CsFeMo2O8 (P-3) / r2SCAN+U / Curie Weiss temperature -13 K
ZrTiF$_6$ (No. 166) / r2SCAN+U / Curie Weiss temperature -17 K